DFT results

1. trigonal CsSrHoCl₆ (P312): r²SCAN+rVV10 principal EFG component Vzz at the Cs site -0.44 ×10²¹ V/m², Cs-site field-gradient asymmetry parameter 0.00, magnitude of the Cs quadrupole coupling constant 0.037 MHz, highest-frequency Cs NQR line 0.008 MHz, principal EFG component Vzz at the Sr site 1.95 ×10²¹ V/m², Sr-site field-gradient asymmetry parameter 0.00
2. monoclinic Ca₂RhIrO₆ (C2/m): r2SCAN principal EFG component Vzz at the Ca site 0.83 ×10²¹ V/m², Ca-site field-gradient asymmetry parameter 0.25, magnitude of the Ca quadrupole coupling constant 0.823 MHz, highest-frequency Ca NQR line 0.175 MHz, principal EFG component Vzz at the Rh site -4.47 ×10²¹ V/m², Rh-site field-gradient asymmetry parameter 0.43
3. Li3NiOF3 (P4/mmm): r²SCAN+U principal EFG component Vzz at the Ni site 10.3 ×10²¹ V/m², Ni-site field-gradient asymmetry parameter 0.01, magnitude of the Ni quadrupole coupling constant 40.3 MHz, highest-frequency Ni NQR line 20.2 MHz, principal EFG component Vzz at the O site -6.56 ×10²¹ V/m², O-site field-gradient asymmetry parameter 0.05
4. La3Co2Zn3 (Cmcm): r2SCAN principal EFG component Vzz at the Co site 2.72 ×10²¹ V/m², Co-site field-gradient asymmetry parameter 0.99, magnitude of the Co quadrupole coupling constant 27.6 MHz, highest-frequency Co NQR line 5.29 MHz
5. orthorhombic RhBr₂Cl (Fddd): r²SCAN+rVV10 principal EFG component Vzz at the Cl site -20.0 ×10²¹ V/m², Cl-site field-gradient asymmetry parameter 0.32, magnitude of the Cl quadrupole coupling constant 39.6 MHz, highest-frequency Cl NQR line 20.1 MHz
6. orthorhombic Rb₂HgBr₃Cl (Immm): r²SCAN+rVV10 principal EFG component Vzz at the Rb site -0.91 ×10²¹ V/m², Rb-site field-gradient asymmetry parameter 0.46, magnitude of the Rb quadrupole coupling constant 2.93 MHz, highest-frequency Rb NQR line 1.52 MHz, principal EFG component Vzz at the Cl site 13.1 ×10²¹ V/m², Cl-site field-gradient asymmetry parameter 0.16
7. rhombohedral B₆Sb (R-3m): r2SCAN principal EFG component Vzz at the Sb site 21.1 ×10²¹ V/m², Sb-site field-gradient asymmetry parameter 0.00, magnitude of the Sb quadrupole coupling constant 277 MHz, highest-frequency Sb NQR line 83.2 MHz
8. C24H20N4 (I-42m): r²SCAN+rVV10 principal EFG component Vzz at the N site -12.1 ×10²¹ V/m², N-site field-gradient asymmetry parameter 0.03, magnitude of the N quadrupole coupling constant 5.99 MHz, highest-frequency N NQR line 4.53 MHz
9. orthorhombic TcOCl₂ (Immm): r²SCAN+rVV10 principal EFG component Vzz at the Tc site -18.5 ×10²¹ V/m², Tc-site field-gradient asymmetry parameter 0.04, magnitude of the Tc quadrupole coupling constant 57.6 MHz, highest-frequency Tc NQR line 9.60 MHz, principal EFG component Vzz at the Cl site -16.5 ×10²¹ V/m², Cl-site field-gradient asymmetry parameter 0.14
10. Ti2TaRh (P4/mmm): r2SCAN principal EFG component Vzz at the Ti site 0.22 ×10²¹ V/m², Ti-site field-gradient asymmetry parameter 0.00, magnitude of the Ti quadrupole coupling constant 1.30 MHz, highest-frequency Ti NQR line 0.280 MHz, principal EFG component Vzz at the Ta site 24.2 ×10²¹ V/m², Ta-site field-gradient asymmetry parameter 0.00
11. rhombohedral NaYTeS (R3m): r²SCAN+rVV10 principal EFG component Vzz at the Na site -0.054 ×10²¹ V/m², Na-site field-gradient asymmetry parameter 0.00, magnitude of the Na quadrupole coupling constant 0.135 MHz, highest-frequency Na NQR line 0.068 MHz, principal EFG component Vzz at the Y site 1.20 ×10²¹ V/m², Y-site field-gradient asymmetry parameter 0.00
12. monoclinic MnAg₂Au₈ (C2/m): r2SCAN principal EFG component Vzz at the Ag site -1.05 ×10²¹ V/m², Ag-site field-gradient asymmetry parameter 0.34